DFT results

formula & space group & theory & ΔE$_{f}$ [eV/atom] \\
\hline
tetragonal Ga$_{5}$SbAs$_{4}$ & No. 82 & HSE06 & -0.4 \\